DFT (r2SCAN) predicts that NdEuNi4 (F-43m) has a bulk modulus B of 109 GPa.
r2SCAN+rVV10 predicts that Rb<sub>4</sub>CaCl<sub>6</sub> (R-3c, No. 167) has a bulk modulus B of 19 GPa.
DFT (r2SCAN) gives Cd2TaNbO7 (Imma) a bulk modulus B of 170 GPa.
r2SCAN+rVV10 gives Li<sub>2</sub>Bi<sub>4</sub>I (R-3m, No. 166) a bulk modulus B of 25 GPa.
DFT (r2SCAN) predicts that Eu<sub>2</sub>Pd<sub>3</sub>Ag<sub>14</sub> (R-3m, No. 166) has a bulk modulus B of 90 GPa.
DFT (r2SCAN) gives Mn2CoAl (F-43m) a bulk modulus B of 105 GPa.
DFT-PBEsol predicts that Mg<sub>2</sub>InTaO<sub>6</sub> (R3, No. 146) has a bulk modulus B of 161 GPa.
DFT (r2SCAN) gives Dy<sub>2</sub>O<sub>3</sub> (R-3c, No. 167) a bulk modulus B of 153 GPa. In experiments on Dy2O3 (Ia-3), the bulk modulus is 150 GPa (293 K).
r2SCAN+rVV10 predicts that SnSe<sub>2</sub> (I-42d, No. 122) has a bulk modulus B of 19 GPa.
DFT (r2SCAN) predicts that Rb<sub>3</sub>GdSc<sub>2</sub>O<sub>6</sub> (P6<sub>3</sub>/mcm, No. 193) has a bulk modulus B of 97 GPa.
DFT (r2SCAN) gives KCr<sub>20</sub>S<sub>32</sub> (P2/m, No. 10) a bulk modulus B of 53 GPa.
DFT (r2SCAN) gives Na<sub>2</sub>SrV<sub>4</sub>O<sub>12</sub> (P4/nbm, No. 125) a bulk modulus B of 45 GPa.
DFT (r2SCAN) gives CaBi<sub>2</sub>O<sub>5</sub> (Pbca, No. 61) a bulk modulus B of 81 GPa.
DFT (r2SCAN) gives Sc5As3 (Pnma) a bulk modulus B of 91 GPa.
DFT-PBEsol predicts that Ba<sub>2</sub>IrTaO<sub>6</sub> (Fm-3m, No. 225) has a bulk modulus B of 193 GPa.
r2SCAN+rVV10 predicts that Na<sub>18</sub>LiMg<sub>17</sub>RhBi<sub>17</sub> (Pm, No. 6) has a bulk modulus B of 27 GPa.